Computed values

TM predicts that the (10-11) surface of Pd3S2 in R32 (17.5 Å film) has a density of states within about 0.2 eV of the Fermi level of 0.409 states/eV per atom.

DFT-HSE06 predicts that Li-site Mg in LiCN in No. 62 (site fraction 1/16) has a calculated widest gap near the Fermi level of 6.134 eV, a calculated gap between filled and empty levels of 0.932 eV, a net spin moment of the cell of 1 μB and a largest spin moment on one atom of 0.057 μB.